Q: What does PBEsol give for SrBaNH (space group R3m, No. 160)?
A: The formation energy is -0.65 eV atom⁻¹.

Task: estimate the PET-OMat-S (machine-learned potential) result for CaZn3Se4 (space group Pm, No. 6).
Answer: formation energy -0.92 eV atom⁻¹